Simulation summary

Compound; System; Method; Remark; Result
a shorted capacitor of tetragonal (P42/nmc) HfO2 (100) between Ti-ended TiN(111) electrodes; 8 cation planes thick, clamped to the polar phase's lattice, pseudocubic indices, fourfold axis in the plane along the polar phase's long axis, rock-salt TiN strained to fit the film, abrupt single-domain model; PBEsol with a finer k-mesh on r²SCAN+rVV10 geometries; not checked against measurements; total energy of the capacitor minus that of its polar-film counterpart 39 meV per formula unit
amorphous InGaZnO4 with a low mass density of 5.24 g cm⁻³; "O atom (bonded to 2 Ga and 1 Zn; 3.11 Å from the defect) at interstitial H (charge -1; as a hydroxyl; nearest metals Zn at 2.4 Å, Ga at 2.6 Å, In at 2.6 Å, In at 2.7 Å and Ga at 2.9 Å)"; LAK on r²SCAN geometries; "such values missed their lab check; a learned potential made the glass; metals trap two of the electrons, and in HSE06 such forms are almost never as stable as charge +1"; ¹⁷O QCC (C_Q) 4.27 MHz
splitting of Si(OH)3-OH at its Si-O bond by H3PO4 with water as the solvent; 3 additional explicit water molecules, 1 M etchant, associative mechanism; ωB97M-V/C-PCM//B3LYP-D4; this method missed its lab check; "free energy of the pre-reaction complex with respect to the isolated reactants at 25 °C 5.4 kJ mol⁻¹; first transition-state free energy referenced to the reactants at infinite separation (silicon–oxygen bond formation, 25 °C) 44.4 kJ mol⁻¹; ΔG of the first intermediate (adduct) vs. separated reactants at 25 °C 42.0 kJ mol⁻¹; G(TS2) − G(separated reactants) for H transfer at 25 °C 61.5 kJ mol⁻¹; G(INT2, adduct) − G(separated reactants) at 25 °C 33.7 kJ mol⁻¹; free energy of the third transition state (Si-O bond breaking) with respect to the isolated reactants at 25 °C 34.9 kJ mol⁻¹"
otherwise H-terminated Si(110); "reaction BH2* + H* → BH* + H2(g) (elimination from an adsorbed fragment; the group's H leaves with the other site's H, and its B atom bonds to that site) at two bonded surface atoms (Si-BH2 and Si-H), 1.25 nm² surface cell"; transition-state theory on r²SCAN+rVV10; "not checked against measurements; an unconfirmed saddle"; "log10 of the barrier-crossing rate constant (k in s⁻¹) at 400 °C -0.1; log10 of the barrier-crossing rate constant (k in s⁻¹) at 600 °C 3.3; log10 of the barrier-crossing rate constant (k in s⁻¹) at 800 °C 5.4; log10 of the barrier-crossing rate constant (k in s⁻¹) at 1000 °C 6.9"